Computed values

1. La2TeS2 [P-3m1], (01-11) surface: r2SCAN+rVV10 ionization potential (IP) 5.55 eV
2. Mn₂FeSi [F4̄3m]: r2SCAN+DMFT at 600 K with a fixed double counting calculated paramagnetic-state gap in the dynamical mean-field theory calculation of optical properties 0.0 eV, 5000 nm optical reflectivity within DMFT 63 %, share of incident solar energy absorbed by a flat surface in DMFT 36.5 %
3. Sn₂O₃ (tin sesquioxide) [P2₁/c]: HSE V/N 15.3 A^3/atom
4. Bi3Mo2SbO12 [P1]: derived from AMSET without the carriers' screening of phonons (r2SCAN's bands fitted to HSE06's, with spin-orbit coupling), and from the phonons' Boltzmann equation (r2SCAN) ZT_max (n-type, T = 900 K, κph scaled from 300 K) 0.171
5. Ag₂MgGeTe₄ [I4̄]: phonons at Γ and the response to a field (r2SCAN+rVV10) static dielectric constant used in AMSET 11.7, effective polar phonon frequency in energy units 21 meV
6. SrPtGe [P2₁3]: r2SCAN+rVV10 mass density 8.22 g cm⁻³, energy relative to competing phases -86 meV per atom, cohesive energy per atom 5.02 eV/atom, DOS at EF 0.18 per eV per atom
7. W₃Mo [Fm3̄m]: r²SCAN current spin polarization (I_maj − I_min)/(I_maj + I_min) 0.00 %, min. plasma freq. over all directions 7.19 eV, largest principal value of the plasma frequency tensor 7.19 eV, ρλ product 8.9 10⁻¹⁶ Ω m², ρλ along the best axis 8.9 10⁻¹⁶ Ω m², (ρλ)_max (worst axis) 8.9 10⁻¹⁶ Ω m²
8. double perovskite strontium aluminum tantalate(311): r²SCAN ionization potential (IP) 5.15 eV
9. Fe₁₃Ge₂ [P1̄]: r2SCAN+rVV10, with independent particles film extinction coefficient at 365 nm 2.69, film n at 365 nm 2.59
10. GaGeO₃ [P3̄1m]: HSE lattice thermal conductivity along the a axis at 300 K from the Boltzmann transport equation with HSE06 28.73 W m-1 K-1, b-axis lattice thermal conductivity at 300 K (HSE06, phonon BTE) 28.73 W m-1 K-1, BTE-predicted c-direction phonon thermal conductivity κph at 300 K in HSE06 20.32 W m-1 K-1, mean free path above which phonons carry half of the heat at 300 K (Boltzmann transport, HSE06) 188.0 nm, isotropic average of κl at 300 K in the absence of isotopic disorder (HSE06 Boltzmann transport calculation) 26.43 W m-1 K-1, relative contribution of four-phonon processes to the scattering of heat-carrying modes at 300 K, from the Boltzmann transport equation with HSE06 3.0 %
11. SrZnSb₂ [Pnma]: r²SCAN mass density 5.84 g cm⁻³, energy relative to competing phases -6 meV per atom, cohesive energy per atom 2.78 eV/atom, DOS at EF 0.05 per eV per atom
12. Ag2HgSiSeS3 [Cm]: BSE on r2SCAN S K-edge linear dichroism 0.27 Mb, E_CBM − E_peak for the first S K-edge XANES peak (BSE) -1.7 eV